Simulation summary

According to the learned potential PET-MAD (on structures that it relaxed and DFT didn't), orthorhombic YTlF6 [Amm2] (ion: F, by: vacancy) has an activation energy for F vacancy hopping (machine-learned force field) of 0.15 eV and a 3D percolation barrier for fluorine vacancy hopping, computed with a machine-learning force field (MLFF) of 0.23 eV.